We ran PBEsol on a (11-20) slab of trigonal CaGe2In2 in P-3m1, no. 164 (4.4 Å thick layer) and found that its surface energy is 0.72 J/m². When the N_{P} defect (next to 4 Ga) in orthorhombic ordered In0.25Ga0.75P in Amm2, no. 38 (site fraction 1/16) is calculated with r²SCAN, the lattice constant a is 3.890 Å, the b lattice parameter is 7.806 Å, the c is 11.02 Å, the ⟨d⟩ from the doped site to its 4 NNs is 2.098 Å and the volume change per atom is -3.129 %. When a two-dimensional structure of rhombohedral Sb3Se8V in R-3m, no. 166 (1-layer) is calculated with r2SCAN+D3(BJ), the energy of cleavage is 0.33 J/m². We ran LDA on the Cu_{Pd} (q = 0) defect (site 1 of 3) in rhombohedral CuO6Pd3 in R3, no. 146 (simulation box of 40 atoms) and found that its average DOS within approximately ±0.4 eV of the Fermi level is 0.545 states/eV per atom. When the (100) surface of BiAlO3 in Pnma (8.1 Å film) is calculated with PBEsol, the E_vac − E_VBM is 5.64 eV. We ran TM on tetragonal IrNiSi in P4/nmm, no. 129 and found that its atomic volume is 12.2 Å³/atom. We ran r²SCAN on the Au_{Rh} defect (next to 3 Ge and 8 Zn) in hexagonal GeRh2SiZn4 in P-6m2, no. 187 (site fraction 1/8) and found that its average DOS within approximately ±0.4 eV of the Fermi level is 0.167 states/eV per atom. When the N_{O} defect in hexagonal Ca4Cl6O in P63mc, no. 186 (site fraction 1/4) is calculated with SevenNet-0 (machine-learned potential), the substitutional energy is 5.35 eV.